Computed values

When chalcopyrite MgSiAs2 [I-42d] (at 1 GPa) is calculated with DFT-PBEsol (remark: without LO-TO splitting), the highest optical phonon frequency at Γ is 396 1/cm.

When Ni₃CoSi₈ [Pm3̄m] (-2.25% [110] uniaxial strain) is calculated with DFT-PBEsol, the mean atomic volume is 12.7 Å³/atom.

We ran DFT-r2SCAN on PbTe [P63/mmc] (-2.4% biaxial strain in the (11-20) plane) and found that its lowest zone-center optical phonon frequency (negative if imaginary) is 22.56 1/cm.

We ran GFN1-xTB (tight binding) on AlGaInP₃ [Pmm2] and found that its bulk modulus K is 72 GPa.

When SnHgAg₂S₄ [I4̄2m] (+1% [001] uniaxial strain) is calculated with DFT-r2SCAN, the lowest zone-center optical phonon frequency (negative if imaginary) is 23.81 1/cm.

We ran vdW-DF2 on TiAl3-type Pd3In [I4/mmm] (remark: without LO-TO splitting) and found that its highest optical phonon frequency at Γ is 162 1/cm.

When Al₂Ga₃P₃Sb₂ [Imm2] (-3% equibiaxial strain in (001)) is calculated with DFT-r2SCAN, the longest center-to-vertex distance in the Sb coordination polyhedron is 2.622 angstrom and the out-of-plane strain ε⊥ for the (001) orientation is 2.673 %.

When Ce2BiO2 [I4/mmm] is calculated with PBEsol+SOC, the total magnetic moment per atom is 0.20 Bohr magnetons per atom.

We ran DFT-r2SCAN on Al₄GaN₅ [I4̄] (remark: doubtful) and found that its κL,c(300 K) is 95.81 W/(m·K).

When SnAgY₂ [Fm3̄m] is calculated with vdW-DF-cx, the lowest zone-center optical phonon frequency (negative if imaginary) is 83.60 1/cm.

When SnPbSi2S6 [P312] is calculated with rVV10, the formation energy from the elements is -0.60 eV per atom.

We ran SevenNet-l3i5 (machine-learned potential) on Ba₂O₈I₃Br [C2] (remark: doubtful: the cell is unstable against strain in DFT) and found that its bulk modulus K is 19 GPa.

When Zn3SSe2 [I-4m2] is calculated with DFT (LDA) (remark: without LO-TO splitting), the highest optical phonon frequency at Γ is 308 1/cm.

When CsRbK4Te2H2 [I4/mmm] (-1.5% uniaxial strain along [110]) is calculated with DFT-r2SCAN, the orientationally averaged electronic relative permittivity εr,∞ is 3.634 and the n_avg (long-wavelength limit, mean over directions) is 1.906.

We ran DFT-r2SCAN on Ti3WPd2 [Cmmm] (at 1.5 GPa) and found that its cell length a is 4.413 angstrom, its unit-cell edge length b is 13.11 angstrom, its c-axis lattice parameter is 3.208 angstrom, its mass density is 9.665 g/cm3, its mean NN distance is 2.688 angstrom and its min. Pd–1NN distance is 2.731 angstrom.

We ran DFT-PBEsol on Zn₂Mg₂STe₃ [Pm] (remark: without LO-TO splitting) and found that its highest optical phonon frequency at Γ is 314 1/cm.